Calculated properties

Within BEEF-vdW, SnMoS2Se2 (space group Pm) is found to have a D(E) averaged from about 0.2 eV below to about 0.2 eV above EF of 0.344 states/eV per atom. In experiments on unstrained MoGe2 (phase not stated), the band gap is 0 eV (metallic, no gap). MoGe2 (molybdenum digermanide) (space group P6_222, No. 180) ((0001)-plane biaxial strain: -0.75%) was studied in r2SCAN0, where its calculated band gap Eg equals 1.2 eV. MgSc2Rh (space group P4/mmm) was studied in mBEEF (remark: doubtful), where its average electron speed at the Fermi level equals 3.487 10⁵ m/s. Mn3Cu3Se8 (space group R-3m, No. 166) (parallel spin alignment) was studied in HSE06 hybrid DFT, where its total magnetic moment per atom equals 0.6 μB per atom. Mo3Mg (space group Pm-3n, No. 223) was studied in r2SCAN+rVV10, where its D(E) averaged from about 0.2 eV below to about 0.2 eV above EF equals 0.768 states/eV per atom. Within SevenNet-0 (machine-learned potential), Ir2Pb (space group Pnma) (on the lattice of Ir2Sn) is found to have a bulk modulus of 210 GPa. Within PBEsol+SOC, Sb (antimony) (space group Im-3m, No. 229) is found to have a D(E) averaged from about 0.2 eV below to about 0.2 eV above EF of 0.606 states/eV per atom and an average electron speed at the Fermi level of 14.22 10⁵ m/s. Within PET-OMat-S (machine-learned potential), Ga5NAs4 (space group Imm2) (remark: without LO-TO splitting) is found to have a highest phonon wavenumber at q = 0 (without LO–TO splitting) of 534 cm⁻¹. Mo4Co4SiGe3 (space group P-43m, No. 215) was studied in DFT (PBEsol), where its total magnetic moment per atom equals 0.2 μB per atom. Mg5S3Te2 (space group Immm, No. 71) was studied in r2SCAN+rVV10, where its heat of formation equals -1.4 eV atom⁻¹. ZrNH (space group F-43m) was studied in DFT (PBEsol), where its atomic volume equals 10 Å³ per atom. V2Ni3Pd3 (space group Fmmm, No. 69) was studied in r2SCAN+rVV10, where its atomic volume equals 13 Å³ per atom. ReWCr10 (space group P-1, No. 2) was studied in DFT (PBEsol), where its D(E) averaged from about 0.4 eV below to about 0.4 eV above EF equals 0.873 states/eV per atom. Within HSE06 hybrid DFT, Mg3Sc2O6 (space group R3m, No. 160) is found to have a calculated min. direct gap of 4.564 eV. Within MS1, beta-lead dioxide (+1.5% shear, axes [001] and [110]) is found to have a strain energy of 0.421 meV per atom and a shear stress of 0.607 GPa. Experimentally, BaPuO3 (Pm-3m) has a = 4.357 Å (cubic) and a density of 8.52 g/cm³ (cubic). Within DFT (PBEsol), cubic perovskite barium plutonate is found to have a lattice parameter a of 4.349 Å, a mass density of 8.670 g/cm^3 and a mean NN distance of 2.354 Å. Within HSE06 hybrid DFT, Pb3Hg2S4Te (space group Imm2, No. 44) is found to have a calculated min. direct gap of 1.462 eV. C4H12Br6O4Ta2 (space group P-1, No. 2) (-4.5% biaxial strain in (001), no Poisson relaxation) was studied in rVV10 (remark: doubtful), where its effective mass of electrons equals 3.67 mₑ. Within MN12-SX, AuGaS2 (space group I-42d) is found to have a calculated band gap Eg of 1.0 eV. Within DFT-LDA, c-boron nitride (+2% biaxial strain in (111), no Poisson relaxation) is found to have a strain energy of 15.34 meV per atom and a mean in-plane stress (negative in compression) of 20.24 GPa. Within MEAM (force field), Co5Al7 (space group Amm2) (+4.5% shear strain between [100] and [010]) is found to have a strain energy of 9.361 meV per atom and a shear stress of 5.057 GPa. PbSi4C3Ge2 (space group Imm2) was studied in LAK (remark: doubtful: it includes the strain energy of another functional's geometry), where its heat of formation equals 0.3 eV atom⁻¹. Ru3Ge (space group Pm-3m) was studied in r2SCAN meta-GGA, where its atomic volume equals 14 Å³ per atom. Within r2SCAN meta-GGA, InGa2B2Bi5 (space group R3m, No. 160) ((0001)-plane biaxial strain: +1.2%) (remark: doubtful) is found to have a strain energy of 2.178 meV per atom. USi3 (space group Pm-3m) (+1.5% biaxial strain in the (001) plane, other dimensions held) was studied in PET-OMat-S (machine-learned potential) (remark: without LO-TO splitting), where its highest phonon wavenumber at q = 0 (without LO–TO splitting) equals 316 cm⁻¹. C4H8N2O3 (space group P21) (at 1 GPa) was studied in HSE06+D3, where its effective mass of electrons equals 2.73 mₑ. Within DFT (PBEsol), TaVSi2As2 (space group P4mm, No. 99) ((110)-plane biaxial strain: +1.2%) is found to have an atomic volume of 15 Å³ per atom. Within DFT (PBEsol), Ga2Al5P7 (space group R3m) is found to have an effective mass of electrons of 0.34 mₑ. In experiments on LaFeO3 (orthorhombic perovskite, Pnma), the saturation moment per atom is 0.0088 μB (single crystal, in a saturating field, weak ferromagnetic moment of canted antiferromagnet, bulk). Within PBEsol+U, LaFeO3 (lanthanum ferrite) (space group R-3c, No. 167) (up-up-down-down magnetic structure) is found to have a total magnetic moment per atom of 0.0 μB per atom. Pb4S3Te (space group C2/m) (+1.5% uniaxial strain along [100], other dimensions held) was studied in DFT (PBEsol), where its effective mass of electrons equals 0.13 mₑ. Within r2SCAN meta-GGA, Mg3La3NiPd2 (space group P-62m, No. 189) ((10-10)-plane biaxial strain: +2%) is found to have a unit-cell parameter c of 4.215 Å, a mass density of 5.883 g/cm^3, a mean NN distance of 2.909 Å, a shortest bond length from La to its first coordination sphere of 3.067 Å, a d_max from La to its first coordination shell of 3.492 Å and a strain perpendicular to the (10-10) plane of -2.437 %. Within DFT (PBEsol), CrPd5Te (space group P4/mmm, No. 123) is found to have an atomic volume of 16 Å³ per atom.